Calculations on La3Ni2O6 [I4/mmm] (-2.4% biaxial strain in the (001) plane) with PBEsol yield a density of states within about 0.4 eV of the Fermi level of 0.335 states/eV per atom, an energy relative to the unstrained cell of 17.92 meV/atom and a mean in-plane stress, positive in tension of -9.133 GPa. Calculations on monoclinic cesium rubidium potassium iodide (CsRbK₄I₆) [C2/m] with HSE06 yield a mean distance from the I site to its 6 nearest neighbours of 3.657 Å. Calculations on monoclinic Ba₂Sr₂SnGeS₈ [Pm] with PBEsol (remark: doubtful: two programs disagree under PBEsol) yield a mean electron effective mass of 0.51 electron masses. With HSE06, we obtain for Au2AlGaSe4 [I-4] a volume of 24 Å³ per atom.